Calculated properties

Calculations on the reaction O-H* + Ru(EtCp)2 → O-Ru(EtCp)* + EtCpH (Ru(EtCp)2 = bis(ethylcyclopentadienyl)ruthenium) at a full inhibitor layer of 1,2,4-triazole (bound by triazole + OH* → C2H2N3* + H2O; 3.4 per nm²) on amorphous SiO2 with 4.1 OH per nm² (1.45 nm² cell, gas at 10 Pa) with transition-state theory on HSE06-D3(BJ)//r2SCAN+rVV10 (remark: not checked against measurements; from a constrained structure, not a true saddle; one patch of a glass that a learned potential made; the slab has a lower form; with estimated vibrations) yield a log10 of the forward rate constant from the adsorbed state (s⁻¹) at 250 °C of -50.2.